HfMoTi₂O₈ in #89 by GGA-PBE → formation enthalpy -2.69 eV atom⁻¹
CdCeRu₂O₆ in #155, under an applied pressure of 2 GPa by GGA-PBEsol → a-axis length 5.594 angstrom, c-axis lattice parameter 12.40 angstrom, density 8.161 g/cc, ⟨dNN⟩ 2.044 angstrom, Cd-site bond length averaged over the 3 nearest neighbours 2.199 angstrom